Simulation summary

When the reaction Mo(N(CH3)2)2(NH3)* → Mo(N(CH3)2)2(NH2)* + H* on Mo/N-terminated β-Mo2N(001) is calculated with harmonic transition-state theory on optB88-vdW//rev-vdW-DF2 (remark: the same calculation in rev-vdW-DF2 missed its lab check on barriers; the barrier may be too low, as DFT didn't follow the whole path), the log10 of the forward rate constant in s⁻¹ (200 °C) is 4.9, the log10 of the forward rate constant in s⁻¹ (300 °C) is 6.2, the log10 of the forward rate constant in s⁻¹ (400 °C) is 7.1 and the log10 of the backward rate constant in s⁻¹ (300 °C, per site at unit coverages) is 2.4.
When a ruthenium substitutional on yttrium (RuY) in yttrium aluminum garnet (YAG) (with the pure elements as reservoirs) is calculated with HSE (remark: a hybrid suits this metal reservoir poorly; not checked against measurements), the formation energy with Fermi level at valence band top (charge -2) is 18.09 eV and the formation energy with Fermi level at valence band top (charge -3) is 24.18 eV.
When a nitrogen–silicon defect pair (NO–SiGa) in IGZO (No. 10) (Ga and Zn ordered in rows, charge +1, spin 1/2, on the O site with 2 Ga and 2 Zn at a mean 2.03 Å, about C1 symmetry, nucleus: N with 1 Si at 1.76 Å, 1 Ga at 1.99 Å and 1 Zn at 2.04 Å, part of the defect and with the most spin) is calculated with DD-PBE0 on HSE06 geometries, the isotropic ¹⁴N hyperfine coupling a is 32.9 MHz, the axial ¹⁴N hyperfine coupling b (A∥ = a + 2b) is 39.2 MHz, the quadrupole coupling eQVzz/h of ¹⁴N is 4.30 MHz and the net spin on the atom (in its Voronoi cell) is 0.827 electrons.
We ran PBEsol ΔSCF on r2SCAN+rVV10 geometries on an O atom (in C3NiO3; bonded to C; one of 3 alike) of reacted Ni(CO)4 (split into C3NiO3 (on Ni and Si) and CO (on Ni)) on pristine (010) facet of Pnma NiSi (smallest lattice constant b) (coverage 0.89 per nm²) (remark: its lab check passed, but had no case like this; the thin slab distorts; the surface is metastable, as it has a lower form; other products may be lower) and found that its core-level O 1s binding energy (from the Fermi level, calibrated to one measured line) is 532.87 eV.